Compound	Space group	Theory	Calculated band gap [eV]
GdO3Ti	P63/mmc	LDA	0.0